Simulation summary

alpha-Al2O3 (R-3c), Mg on Al's site next to Mg on Al's site, charge +1, spin 3/2, about C1 symmetry, nucleus: O with 2 Al at 1.83 to 1.97 Å and 2 Mg at 1.99 to 2.28 Å, with the most spin, mean of 2 alike by hybrid DFT (HSE06) (remark: the ground state is unsure) => smallest-magnitude principal value of the ¹⁷O hyperfine tensor 21.9 MHz, oxygen-17 hyperfine interaction tensor eigenvalue with the middle absolute value 22.5 MHz, principal component of A(¹⁷O) with the largest absolute value -87.1 MHz, core-polarisation term of the isotropic ¹⁷O HFCC 30.7 MHz
m-HfO2, W incorporated on the Hf sublattice paired with the Hf vacancy (W_Hf–V_Hf), charge -1, spin 1/2, about C1 symmetry, nucleus: O with 3 Hf at 2.05 to 2.15 Å, 2.57 Å from the atom with the most spin by hybrid DFT (HSE06) (remark: this charge is never the stable one) => smallest-magnitude principal value of the ¹⁷O hyperfine tensor -2.47 MHz, oxygen-17 hyperfine interaction tensor eigenvalue with the middle absolute value -2.85 MHz, principal component of A(¹⁷O) with the largest absolute value -35.9 MHz, core-polarisation term of the isotropic ¹⁷O HFCC 9.14 MHz